First-principles data

w-aluminium nitride, defect pair of a Ca-for-Al substitution and a Ti-for-Al substitution (CaAl–TiAl), charge -1, spin 1/2, about Cs symmetry, nucleus: Al with 4 N at 1.86 to 1.90 Å, 3.15 Å from the atom with the most spin, mean of 2 alike by HSE (remark: the isotropic part lacks core polarization) -> ²⁷Al principal hyperfine constant A_ii (smallest in magnitude) 12.2 MHz, intermediate-magnitude principal value of the ²⁷Al hyperfine tensor 13.0 MHz, largest-magnitude principal value of the ²⁷Al hyperfine tensor 15.7 MHz
α-aluminum(III) oxide, defect pair of a Ca-for-Al substitution and a Si-for-Al substitution (CaAl–SiAl), charge +1, spin 1/2, about C1 symmetry, nucleus: Al with 6 O at 1.85 to 1.99 Å, 1.87 Å from the atom with the most spin by HSE (remark: the isotropic part lacks core polarization) -> ²⁷Al principal hyperfine constant A_ii (smallest in magnitude) -10.4 MHz, intermediate-magnitude principal value of the ²⁷Al hyperfine tensor -12.4 MHz, largest-magnitude principal value of the ²⁷Al hyperfine tensor -13.0 MHz